DFT results

RbGd2AgS4 (space group Cmcm) by r²SCAN+rVV10 => n(Rb 4p) per atom summed over filled states 6.0, mean energy of the filled rubidium 4p states measured from the valence band edge -10.18 eV, n(Ag 4d) per atom summed over filled states 9.7, mean energy of the filled silver 4d states measured from the valence band edge -3.74 eV, n(Gd 5d) per atom summed over filled states 1.8, n(Gd 4f) per atom summed over filled states 7.1
Er2Pd2Pb (space group P4/mbm) by DFT (r2SCAN) => n(Er 5d) per atom summed over filled states 2.0, centre of gravity of the occupied Er 5d states with respect to the Fermi energy -2.62 eV, n(Pd 4d) per atom summed over filled states 9.3, centre of gravity of the occupied Pd 4d states with respect to the Fermi energy -3.49 eV, n(Pb 6s) per atom summed over filled states 1.5, centre of gravity of the occupied Pb 6s states with respect to the Fermi energy -8.96 eV
Zr3Rh2Sn3 (space group P-62m) by DFT (r2SCAN) => n(Zr 4d) per atom summed over filled states 3.0, centre of gravity of the occupied Zr 4d states with respect to the Fermi energy -2.69 eV, n(Rh 4d) per atom summed over filled states 8.3, centre of gravity of the occupied Rh 4d states with respect to the Fermi energy -3.01 eV, n(Sn 5s) per atom summed over filled states 1.4, centre of gravity of the occupied Sn 5s states with respect to the Fermi energy -8.02 eV
LaYTe6 (space group Amm2) by r²SCAN+rVV10 => n(Te 5p) per atom summed over filled states 4.2, centre of gravity of the occupied Te 5p states with respect to the Fermi energy -2.63 eV
NiSe3O9 (space group Cc) by r²SCAN+U => n(Ni 3d) per atom summed over filled states 8.2, mean energy of the filled nickel 3d states measured from the valence band edge -2.22 eV, n(Se 4p) per atom summed over filled states 1.7, mean energy of the filled selenium 4p states measured from the valence band edge -5.19 eV, n(O 2p) per atom summed over filled states 4.8, mean energy of the filled oxygen 2p states measured from the valence band edge -2.65 eV
CsBCl3 (space group Pnnm) by r²SCAN+rVV10 => n(Cs 5p) per atom summed over filled states 6.0, mean energy of the filled cesium 5p states measured from the valence band edge -6.70 eV, n(B 2p) per atom summed over filled states 2.2, n(Cl 3p) per atom summed over filled states 5.4, mean energy of the filled chlorine 3p states measured from the valence band edge -2.42 eV
Ti3Nb2MoB4 (space group Amm2) by DFT (r2SCAN) => n(B 2p) per atom summed over filled states 2.6, centre of gravity of the occupied B 2p states with respect to the Fermi energy -3.21 eV
La7Ga3N2 (space group Cmmm) by DFT (r2SCAN) => n(Ga 4p) per atom summed over filled states 2.1, centre of gravity of the occupied Ga 4p states with respect to the Fermi energy -1.14 eV, n(N 2p) per atom summed over filled states 3.8, centre of gravity of the occupied N 2p states with respect to the Fermi energy -3.17 eV
Y2SnN (space group P6_3/mmc) by DFT (r2SCAN) => n(Y 4d) per atom summed over filled states 1.8, centre of gravity of the occupied Y 4d states with respect to the Fermi energy -2.59 eV, n(Sn 5s) per atom summed over filled states 1.5, centre of gravity of the occupied Sn 5s states with respect to the Fermi energy -7.28 eV, n(Sn 5p) per atom summed over filled states 2.8, centre of gravity of the occupied Sn 5p states with respect to the Fermi energy -2.28 eV
AcO(NO3) (space group Pmmn) by DFT (r2SCAN) => n(O 2p) per atom summed over filled states 4.4, mean energy of the filled oxygen 2p states measured from the valence band edge -2.76 eV
Cs2RbMgF6 (space group Fm-3m) by DFT (r2SCAN) => n(Cs 5p) per atom summed over filled states 5.9, mean energy of the filled cesium 5p states measured from the valence band edge -4.77 eV, n(Rb 4p) per atom summed over filled states 6.0, mean energy of the filled rubidium 4p states measured from the valence band edge -6.79 eV, n(F 2p) per atom summed over filled states 5.9, mean energy of the filled fluorine 2p states measured from the valence band edge -0.90 eV
Au4In3Sn (space group Pmm2) by DFT (r2SCAN) => n(Sn 5s) per atom summed over filled states 1.7, centre of gravity of the occupied Sn 5s states with respect to the Fermi energy -6.97 eV, n(Sn 5p) per atom summed over filled states 2.5, centre of gravity of the occupied Sn 5p states with respect to the Fermi energy -3.78 eV
Ba5PbS6 (space group C2/m) by r²SCAN+rVV10 => n(Ba 5p) per atom summed over filled states 6.0, mean energy of the filled barium 5p states measured from the valence band edge -11.63 eV, n(Pb 6s) per atom summed over filled states 2.0, mean energy of the filled lead 6s states measured from the valence band edge -6.41 eV, n(Pb 6p) per atom summed over filled states 1.6, n(S 3p) per atom summed over filled states 5.3
Ca5Sn2As6 (space group Pbam) by r²SCAN+rVV10 => n(Sn 5s) per atom summed over filled states 1.3, mean energy of the filled tin 5s states measured from the valence band edge -8.33 eV, n(Sn 5p) per atom summed over filled states 2.4, n(As 4s) per atom summed over filled states 1.7, mean energy of the filled arsenic 4s states measured from the valence band edge -10.29 eV, n(As 4p) per atom summed over filled states 4.4
Na4VO4(OH) (space group Pnma) by DFT (r2SCAN) => n(V 3d) per atom summed over filled states 3.0, mean energy of the filled vanadium 3d states measured from the valence band edge -2.62 eV, n(O 2p) per atom summed over filled states 5.0, mean energy of the filled oxygen 2p states measured from the valence band edge -1.40 eV, n(H 1s) per atom summed over filled states 0.3, mean energy of the filled hydrogen 1s states measured from the valence band edge -4.26 eV
LaPt2ZnGa (space group I-4m2) by DFT (r2SCAN) => n(La 5d) per atom summed over filled states 2.0, centre of gravity of the occupied La 5d states with respect to the Fermi energy -2.97 eV, n(La 4f) per atom summed over filled states 0.2, centre of gravity of the occupied La 4f states with respect to the Fermi energy -2.26 eV, n(Pt 5d) per atom summed over filled states 9.1, centre of gravity of the occupied Pt 5d states with respect to the Fermi energy -3.54 eV